Simulation summary

Li2Co5O10 in C2/m
functional: r²SCAN
volume: 9.5 Å³ per atom

GdAg16Al7B8O32 in #82
functional: r²SCAN
volume: 11.1 Å³ per atom

CsBa2W2ReO12 in #15
functional: r²SCAN
volume: 18.1 Å³ per atom

ordered Na0.5Li0.5Hf0.5Zr1.5N3 in #151
functional: GGA-PBEsol
volume: 11.8 Å³ per atom

IrCuGa2 in #123
functional: r²SCAN
volume: 13.6 Å³ per atom

ZnAlPSe in #160
functional: r2SCAN+rVV10
volume: 21.3 Å³ per atom

rhodium orthovanadate (RhVO4) in #63
functional: HSE
volume: 12.0 Å³ per atom

Ta7V12WS38 in P3
functional: r²SCAN
volume: 19.4 Å³ per atom

Ti16Ge8O47Se in #1, spin-restricted
functional: HSE
volume: 19.7 Å³ per atom

Ti6PdZn in #210
functional: r2SCAN+rVV10
volume: 15.9 Å³ per atom

La8PdTa6WO32 in #1
functional: r2SCANh
volume: 13.5 Å³ per atom

Ti11Pt3B12C4 in P-3m1
functional: r²SCAN
volume: 9.9 Å³ per atom